DFT results

[rev-vdW-DF2//r2SCAN+rVV10] hydroxylated m-ZrO₂(1̄11), bridging OH coverage 4.5 nm⁻², reaction O-H* + MoO2Cl2 → O-MoO2Cl* + HCl at a full inhibitor layer of ethanol (bound by EtOH + OH* → C2H5O* + H2O; 4.5 per nm²), less one molecule per cell,, 1.33 nm² supercell (remark: not checked against measurements; a higher saddle may lie on the way; an unconfirmed saddle): ΔETS (vs. separated reactants) = -1.40 eV, ΔE‡ (from the adsorbed state) = 0.29 eV, increase in TS energy caused by the inhibitor, relative to the uninhibited surface, each at its best site = 0.31 eV
[RPBE//r2SCAN+rVV10] β-Si3N4(0001) with 6.0 NH2 and 6.0 NH per nm², etch step (*N)2(*NH)GeF + HCl(g) → (*N)2GeClF···*NH2 (HCl adding across the Ge-N back bond (to *NH); Ge in place of the reacting Si atom), 1.50 nm² cell (remark: r2SCAN+rVV10 missed its lab check on barriers; a higher saddle may lie on the way): transition state energy ETS referenced to the free reactants = 0.76 eV, ΔE‡_rev (from an intermediate) = 0.88 eV
[optB88-vdW//r2SCAN+rVV10] a-Al₂O₃ slab with 7.2 surface OH per nm², reaction O-H* + WCl5 → O-WCl4* + HCl at a full inhibitor layer of bis(dimethylamino)dimethylsilane (bound by SiMe2(NMe2)2 + H* → SiC4H12N* + C2H7N; 1.8 per nm²), 1.11 nm² supercell (remark: not checked against measurements; one patch of a glass that a learned potential made; the slab has a lower form; the top may be a constrained point on the way into the layer): ΔETS (vs. separated reactants) = -0.48 eV, increase in TS energy caused by the inhibitor, relative to the uninhibited surface, each at its best site = 0.92 eV
[optB88-vdW//r2SCAN+rVV10] bare Ru(0001), reaction Mo(PhEt)2 → C16H19Mo* + H* (by C-H scission; Mo(PhEt)2 = bis(ethylbenzene)molybdenum), 1.01 nm² cell (remark: r2SCAN+rVV10 missed its lab check on barriers; a structure isn't fully relaxed; crowded by its periodic images): ΔETS (vs. separated reactants) = -2.48 eV
[r2SCAN+rVV10] otherwise hydrogen-terminated 4H-SiC(0001) surface with steps one bilayer high, reaction SiH2(g) + CH3* → CH2(SiH3)* (insertion in a surface bond) at a surface C atom at a step's edge, adjacent C-H group, surface supercell of 2.62 nm² (remark: not checked against measurements; a structure isn't fully relaxed): relative energy of the transition state (zero = separated reactants) = 0.27 eV
[r2SCAN+rVV10] clean W(110) surface, reaction Mo(CO)6 → Mo(CO)5* + CO* at a full inhibitor layer of 3-hexyne (bound by hexyne → C6H9* + ½ H2; 3.4 per nm²), 1.48 nm² supercell (remark: not checked against measurements; a structure isn't fully relaxed; from a constrained structure, not a true saddle): ΔETS (vs. separated reactants) = 1.54 eV, ΔE‡ (from the adsorbed state) = 2.02 eV, increase in TS energy caused by the inhibitor, relative to the uninhibited surface, each at its best site = 7.14 eV
[r2SCAN+rVV10] wurtzite CoO(0001) with 5.7 bridging OH per nm² (a model of cobalt's native oxide), reaction MoCl5 → MoCl4* + Cl* at a full inhibitor layer of acetic acid (bound by AcOH + OH* → C2H3O2* + H2O; 5.7 per nm²), less one molecule per cell,, 1.40 nm² cell (remark: not checked against measurements; from a constrained structure, not a true saddle; its electronic state is in doubt; the top may be a constrained point on the way into the layer): ΔETS (vs. separated reactants) = -1.14 eV, increase in TS energy caused by the inhibitor, relative to the uninhibited surface, each at its best site = 2.94 eV
[rev-vdW-DF2//r2SCAN+rVV10] clean Cu(111) surface, reaction Zr(NMe2)4 → C8H23N4Zr* + H* (by C-H scission; Zr(NMe2)4 = tetrakis(dimethylamido)zirconium) at a full inhibitor layer of acetic acid (bound by AcOH → C2H3O2* + ½ H2; 6.7 per nm²), 1.48 nm² supercell (remark: not checked against measurements; an unconfirmed saddle; the inhibitors move aside, over an unknown barrier): ΔETS (vs. separated reactants) = 0.87 eV, ΔE‡ (from the adsorbed state) = 1.35 eV, increase in TS energy caused by the inhibitor, relative to the uninhibited surface, each at its best site = 1.55 eV
[rev-vdW-DF2//r2SCAN+rVV10] amorphous SiO2 with 4.1 OH per nm², reaction O-[C3H9Si]* + Hf(NO3)4 → O-Hf(NO3)3* + [C3H9Si]NO3 at a full inhibitor layer of (dimethylamino)trimethylsilane (bound by SiMe3(NMe2) + H* → SiC3H9* + C2H7N; 2.8 per nm²), less one molecule per cell,, 1.45 nm² cell (remark: not checked against measurements; one patch of a glass that a learned potential made; the slab has a lower form): ΔETS (vs. separated reactants) = 1.25 eV, ΔE‡ (from the adsorbed state) = 2.02 eV, reaction energy from the separated reactants to the adsorbed products = -0.14 eV, ΔEr for non-interacting reactants going to non-interacting products = -0.02 eV
[r2SCAN+rVV10] Ru(0001) surface covered by disordered RuO₂ with 3.8 OH/nm² (Ru native-oxide model), reaction [C2H3O2]* + HfCl4 → Cl* + [C2H3O2]HfCl3* at a full inhibitor layer of acetic acid (bound by AcOH + OH* → C2H3O2* + H2O; 3.8 per nm²), 1.57 nm² supercell (remark: not checked against measurements; from a constrained structure, not a true saddle; one patch of a glass that a learned potential made): ΔETS (vs. separated reactants) = -0.29 eV, ΔE‡ (from the adsorbed state) = 1.82 eV
[r2SCAN+rVV10] non-crystalline SiC hydrogenated to 42 at.% H (cell formula Si₄₀C₄₄H₆₀), reaction Si-CH3 + H2O → Si-OH + CH4 of one molecule with one Si-CH3 bond, search over bonds of this kind, lowest result (remark: barely checked against measurements; the glass is a bond-switching model; probably about 0.2 eV too low, to judge by coupled cluster on molecules): energy of the transition state with respect to the separated reactants (free molecule and glass) = 1.56 eV
[rev-vdW-DF2 on r2SCAN+rVV10 geometries] amorphous SiBCN with 8 at.% H (Si₂₈B₂₄N₅₄C₈H₁₀ model), reaction B-C + H2 → B-H + H-C of one molecule with one B-C bond, search over bonds of this kind, lowest result (remark: barely checked against measurements; the glass is a bond-switching model; this glass's gap and easiest reactions may be those of defects; probably about 0.2 eV too low, to judge by coupled cluster on molecules): energy of the transition state with respect to the separated reactants (free molecule and glass) = 0.54 eV